Simulation summary

Mo1 N2 V1 (P6$_3$/mmc, No. 194), W$_{V}$ defect, 1 out of 8 by r2SCAN+rVV10 → substitutional energy 1.64 eV
wittichenite (Cu$_3$BiS$_3$), I$_{S}$ defect (site 2 of 3), 1 out of 12 by PBEsol (remark: doubtful: it includes the strain energy of another functional's geometry) → substitutional energy 0.83 eV
Al3 N1 O3 (R$\bar{3}$m, No. 166), C$_{N}$ defect, 1 out of 4 by r2SCAN (remark: doubtful: it includes the strain energy of another functional's geometry) → substitutional energy 5.23 eV
ordered Ge$_{0.75}$Si$_{0.25}$ (P6$_3$mc, No. 186), P$_{Si}$ defect, 1 out of 8 by PBEsol → substitutional energy 0.34 eV
Hf3CN2 (P2/m), H substituting for N (site 1 of 3), 1 in 8 by MACE-MPA-0 (machine-learned potential) → substitutional energy 3.02 eV
Ge1 Si2 (Cm, No. 8), Ga$_{Si}$ defect (site 8 of 8), 1 out of 16 by PBE (remark: doubtful: it includes the strain energy of another functional's geometry) → substitutional energy 0.47 eV
B2 In1 N3 (P3m1, No. 156), Sn$_{In}$ defect (site 2 of 2), 1 out of 8 by MACE-MPA-0 (machine-learned potential) → substitutional energy 0.14 eV
A15 Nb$_3$Pb, Sb$_{Pb}$ defect, 1 out of 8 by r2SCAN → substitutional energy -1.54 eV